Simulation summary

dried amorphous SiO2 substrate with exposed, strained silicon sites and 1.4 × 10¹⁴ free OH groups per cm², C atom (bonded to H and 2 N) of intact adsorbed imidazole, coverage 0.69 per nm² | r²SCAN on r²SCAN+rVV10 geometries (remark: one small patch, and a learned potential made the glass; the surface is metastable, as it has a lower form) | ground-state q_Bader(C) 1.08 e | final-state Bader charge of C, including the core-hole charge -0.15 e | core-hole-induced increase in the adsorbate's Bader electron count (overestimates CT) 0.13